Calculated properties

formula	symmetry	theory	result
CsRb2Li3Sb2	R-3m	r2SCAN meta-GGA	magnetic moment 0.00 μB per atom
LuYS3	Imm2	HSE06 hybrid DFT	computed least direct gap 2.97 eV
CoNi3O4	No. 166	r2SCAN+U	formation energy -1.23 eV per atom
Na3SeO4F	No. 215	r2SCAN meta-GGA	electronic permittivity 2.27; lowest optical vibration at Γ 119 cm⁻¹; highest vibration at Γ, with the longitudinal shift 918 cm⁻¹; mean frequency of the polar vibrations 149 cm⁻¹